Simulation summary

polar orthorhombic Hf0.75Zr0.25O2 (space group 29) with cation-site La at 6.25% and compensating O vacancies on 1.56% of the O sublattice, stress-free, one SQS (Hf23Zr7La2O63), homogeneous switching, polar layers become spacers and spacers become polar
functional: r2SCAN+rVV10
volume per cation site (at the transition state): 34.08 Å³
calculated band gap (at the transition state): 4.32 eV

Be-doped antipolar orthorhombic Pbca Hf0.5Zr0.5O2 with 3.12% Be on the cation sites and 1.56% charge-compensating O vacancies on the O sites, in-plane cell vectors of the polar phase's (001) plane scaled by +2% biaxial strain, own orientation of lowest energy, one special quasi-random Zr16Hf15BeO63 cell
functional: r2SCAN+rVV10
volume per cation site: 33.92 Å³
mean in-plane stress (positive if tensile): 6.1 GPa

indium-doped wurtzite GaN (8.33% of cation sites), (0001) film, ε_xx = ε_yy = -3%, single SQS cell (Ga44In4N48), lowest unconstrained switching pathway found, 48 f.u. switched
functional: r2SCAN+rVV10
volume per cation site (at the transition state): 22.80 Å³
c/a ratio (at the transition state): 1.750
calculated band gap (at the transition state): 2.12 eV

polar orthorhombic HfO2 (space group 29) with cation-site Y at 6.25% and compensating O vacancies on 1.56% of the O sublattice, +2% biaxially strained (001) film, disorder represented by a single Hf30Y2O63 SQS, concerted polarization flip along the tetragonal pathway
functional: r2SCAN+rVV10
remark: the tetragonal structure is no minimum here, so the path may pass by others
volume per cation site (at the transition state): 34.63 Å³
calculated band gap (at the transition state): 4.32 eV

layered hexagonal phase of GaN containing zinc at 6.25% and tungsten at 2.08% of the cation sites, constrained to stay flat, cell and ions relaxed to zero stress, single Ga44Zn3WN48 SQS cell
functional: r2SCAN+rVV10
volume per cation site: 22.35 Å³
c/a ratio: 1.426